DFT results

- VSe in P63/mmc: GGA-PBEsol (remark: not the ground state) near-Fermi-level density of states (DOS, window half-width ≈ 0.2 eV) 0.966 states/eV per atom, mean Fermi velocity ⟨v_F⟩ 2.248 10⁵ m/s, spin polarization near the Fermi level 43.09 %, largest single-site spin moment (m_max) 1.815 μ_B
- Hf₄Ti₂SiGe₃ in Amm2, +1.2% strain applied along the [100] axis: DFT-LDA near-Fermi-level density of states (DOS, window half-width ≈ 0.2 eV) 0.917 states/eV per atom